{"compound": "Cu3VO6", "space_group": "Cmc21", "method": "r2SCAN+U", "compression modulus [GPa]": 60}
{"compound": "DyAl3", "space_group": "Pm-3m, No. 221", "method": "r²SCAN", "compression modulus [GPa]": 85}